Computed values

We ran LAK on r2SCAN geometries on an O atom (bonded to 3 Ga; 3.45 Å from the defect) at interstitial H (charge -1; as H on metal; nearest metals Ga at 1.7 Å, Zn at 1.9 Å, Zn at 2.6 Å, Ga at 3.1 Å and Ga at 3.3 Å) in non-crystalline In–Ga–Zn oxide with [In]:[Ga]:[Zn] = 1:4:1 (remark: such values missed their lab check; a learned potential made the glass; usually not the lowest form at this charge) and found that its C_Q(¹⁷O) is 4.89 MHz.
We ran HSE06 on r2SCAN geometries on a Ga atom (bonded to 4 O; 3.00 Å from the defect) at an O vacancy holding one H (charge -1; as H on metal; the missing O was bonded to 3 Ga; nearest metals Ga at 1.9 Å, Ga at 1.9 Å, Ga at 2.0 Å, Ga at 2.6 Å and Ga at 3.2 Å) in Ga2O3 (amorphous) (remark: such values missed their lab check; a learned potential made the glass; metals trap two of the electrons) and found that its ⁷¹Ga NMR quadrupolar coupling parameter C_Q is 19.3 MHz.
We ran PBEsol on substitutional Co on the Zr site in cubic zirconium nitride (remark: not checked against measurements) and found that its one third of the trace of the isotropic elastic dipole tensor, Tr(P)/3 (positive if the defect expands the lattice) is -6.3 eV.
We ran r2SCAN on S migration by the interstitial mechanism in Ti (P63/mmc) (at the highest saddle for diffusion in three dimensions, S next to 6 Ti, host Ti displaced off the lattice sites) and found that its lower vibrational energy ħω of S perpendicular to the migration path (host atoms fixed) is 34 meV and its higher vibrational energy ħω of S perpendicular to the migration path (host atoms fixed) is 60 meV.
We ran HISS on substitutional S on the O site next to an interstitial H atom in alpha-quartz silica (total magnetization (μB): 1 for q = 0, 0 for q = -1, metastable minimum for q = -1) (remark: one charge is never the lowest (negative U); such values missed their lab check) and found that its vertical emission energy for radiative capture of an electron by the defect in charge state 0 is 0.67 eV, its vertical excitation energy from the defect level to the CBM, initial charge state -1 is 6.07 eV, its vertical emission energy for recombination of a valence band hole with the defect in charge state -1 is 2.91 eV and its vertical photoionization energy for hole emission from charge state 0 is 8.31 eV.
When interstitial Zr in a-SiN:H with 20 at.% H (total charge 0, sample mean over the set of cells) is calculated with r2SCAN (remark: the glass is a bond-switching model; the guest binds to a flaw of the glass in some cells), the atoms-in-molecules charge of Zr in the pre-migration state is 2.35 e, the N↑ − N↓ in the initial state of migration is 0.0 Bohr magnetons, the nearest-neighbor distance of Zr in the initial state of migration is 1.83 angstrom and the distortion energy of the amorphous matrix in the initial state of migration is 10.58 eV.
When the elementary step CCHCHCHCC* + * → CCCHCHCC* + H* on Ir(100) is calculated with harmonic transition-state theory on optB88-vdW//rev-vdW-DF2 (remark: the same calculation in rev-vdW-DF2 missed its lab check on barriers), the log10(k1/s⁻¹), forward step, T = 200 °C is 8.5, the log10(k1/s⁻¹), forward step, T = 300 °C is 9.3, the log10(k1/s⁻¹), forward step, T = 400 °C is 9.9 and the log10 kb (s⁻¹ per site, unit coverages) at 300 °C is 5.5.
When the aqueous cleavage of the Si-C bond of Si(OH)2F-CH2SiH3 (a cluster model of SiC or SiCO) by NH2O⁻ (3 further explicit waters, etchant at 1 mol/L, associative path) is calculated with B3LYP-D4/C-PCM (remark: this method missed its lab check; B3LYP-D4 and ωB97M-V disagree, so the saddle may be misplaced), the free energy rise between the two structures that determine the ωB97M-V barrier (25 °C) is 171.4 kJ mol⁻¹.
When La on Zr's site next to N on O's site in HfZrO4 (Pc) (an ordered alloy, in its lowest form at each charge) is calculated with DD-r2SCAN (remark: not checked against measurements), the algebraically smallest eigenvalue of Pij, the elastic dipole tensor, in the 0 charge state (positive if the crystal expands) is 11.6 eV, the second-largest principal component of the elastic dipole tensor for charge state 0 (positive if the defect expands the lattice) is 19.9 eV and the highest principal component of the elastic dipole tensor, P_max (charge state 0, positive for expansion of the host) is 21.6 eV.
When the O atom (of those within 4 Å) whose 1s level changes most at an O vacancy holding one H (charge -1; with two electrons trapped on metals) in amorphous oxide of Ga and Zn in the atomic ratio 2:1 is calculated with r2SCAN ΔSCF (remark: not checked against measurements; a learned potential made the glass; without the cell's charged background, about 0.2 eV higher per unit of positive charge; some sites may ionize in a larger cell; some sites include a lasting rearrangement of the glass), the average O 1s binding energy of the 4 sites bonded to 1 Ga and 2 Zn minus the average for O in the defect-free film is -0.86 eV.
When InAlP2:Se (space group P-4m2) with Se substituting 1.56% of P, [Se_P] = 3.4×10²⁰ cm⁻³ (ordered alloy, periodically repeated neutral dopants, lattice constants fixed at the undoped r2SCAN values, no SOC) is calculated with LAK on r2SCAN geometries (remark: the same calculation in HSE06 missed its lab check; the sampled k-points may miss some valleys), the Fermi level position above the VBM is 2.474 eV, the optical (conductivity) effective mass of electrons is 0.457 mₑ and the unscreened plasma frequency is 1.01 eV.
We ran rev-vdW-DF2//r2SCAN+rVV10 on the reaction La* + Cl* + iPrOH(g) → La(OiPr)* + HCl(g) at a top La atom (originally bonded to 8 Cl) on (10-10) LaCl3 surface (A = 1.96 nm² per surface cell) (remark: not checked against measurements) and found that its ΔE of ligand uptake is 0.32 eV.